When RuCoAl2 (space group P4/mmm) (at 6 GPa) is calculated with PBEsol (remark: without LO-TO splitting), the top zone-centre optical mode is 405 cm^-1. When Co₅RuTaTi (space group #25) is calculated with r²SCAN, the density of states N(E) averaged over approximately EF ± 0.2 eV is 0.963 states/eV per atom. When a two-dimensional (2D) nanosheet of ReSSe is calculated with revPBE (remark: doubtful), the vacuum work function is 4.08 eV. When CdK₂SiSe₄ (space group #82) is calculated with LAK (remark: doubtful: it includes the strain energy of another functional's geometry), the heat of formation is -1.00 eV atom⁻¹. When silicon carbide (space group #166) is calculated with GFN1-xTB (tight binding), the Voigt–Reuss–Hill shear modulus is 124.9 GPa, the E_Hill is 309.3 GPa, the elastic stiffness constant C11 is 382.0 GPa, the elastic stiffness constant C12 is 105.7 GPa, the elastic stiffness constant C13 is 85.02 GPa and the elastic stiffness constant C33 is 459.9 GPa. As measured, SiC (alpha, P63mc) has a shear modulus of 192 GPa (293 K). As measured, SiC (phase not stated) has a Young's modulus of 440 GPa (ceramic, fully dense). When AlRu₂Mn (space group #139) is calculated with PET-OMat-S (machine-learned potential), the heat of formation is -0.40 eV atom⁻¹. When Ti₂SnPb₃O₉ (space group #123) is calculated with PBE, the CBM effective mass is 0.72 m_0. We ran PBE on MnMg₃Te₄ (space group #115) ((001) in-plane biaxial strain of +1.5%) and found that its mean atomic volume is 33.9 A^3/atom. When TaMoSe₄ (space group #187) is calculated with rSCAN, the calculated band gap is 0.00 eV. We ran CHGNet 0.3.0 (machine-learned potential) on tetragonal chromium monoboride (space group #141) (-1.5% axial strain in the [100] direction) and found that its total energy per atom referenced to zero strain is 0.814 meV atom⁻¹ and its uniaxial tensile stress (negative in compression) is -2.041 GPa. We ran BLYP on HgCd₃Te₄ (space group #215) ((001)-plane biaxial strain: +2%, cell clamped out of plane) and found that its total energy per atom referenced to zero strain is 6.205 meV atom⁻¹ and its mean in-plane stress (negative in compression) is 1.156 GPa. We ran PBEsol on WZrK₂O₆ (space group #123) and found that its density of states N(E) averaged over approximately EF ± 0.2 eV is 0.097 states/eV per atom.